AlOCl [Pca21], nanosheet, layer count 2 | HSE12s | computed minimum direct band gap 5.915 eV | hole effective mass (harmonic mean over directions) 1.387 m_0
orthorhombic MnNiGe [Pnma], (010) surface, 5.4 Å film | N12 | E_vac − E_F 4.24 eV
ordered In0.5Ga0.5Se [P-6m2], Vac_In× center (next to 1 In and 3 Se), supercell size: 48 atoms, reference: pure elements | PET-OMat-S+D3(BJ) (machine-learned potential) | formation enthalpy 2.32 eV
CuZn2GaTe4 (copper zinc gallium telluride) [I-42m], Bi_Te center, 1 in every 16 substituted | PBEsol+D3(BJ) | computed largest gap near E_F 0.502 eV | computed electronic gap between occupied and empty levels 0.000 eV
PdAl4Si (palladium aluminum silicide) [I41/amd] | hybrid DFT (HSE06) (remark: doubtful: it includes the strain energy of another functional's geometry) | formation energy per atom -0.38 eV atom⁻¹
PtPd4InGe [P4/mmm] | DFT-PBEsol | D(E) averaged from about 0.4 eV below to about 0.4 eV above E_F 0.493 states/eV per atom
SiO2 [C2/m] | MACE-MPA-0 (machine-learned potential) | formation energy per atom -2.97 eV atom⁻¹ [experimental value: SiO2 (alpha, P3121): formation enthalpy -910.94 kJ/mol (298 K)]
TlSbTeO6(11-20) [P312], slab thickness = 7.9 Å | DFT (r2SCAN) | surface energy σ 0.89 J/m²